Computed values

GGA-PBEsol predicts that trigonal ScAl3O6 (10-10) in #164 (d_slab = 10.9 Å) (remark: doubtful: it includes the strain energy of another functional's geometry) has a surface energy σ of 1.44 J/m^2. PET-MAD-S 1.6 (machine-learned potential) predicts that orthorhombic SnSiC2 in #44 has an E_f of 0.77 eV atom⁻¹. Experiment gives SnS2 (P-3m1) an ionisation energy of 6.44 eV (single crystal, 300 K, slight surface contamination, possible band bending, XPS). PBEsol+D3(BJ) predicts that a 2D slab of 4H-SnS2 in #186 (3 monolayers) (remark: doubtful) has a valence band maximum below the vacuum level of 6.47 eV. HSE predicts that gamma-LiAlO2 (001) (d_slab = 11.0 Å) has a calculated minimum direct band gap of 5.498 eV.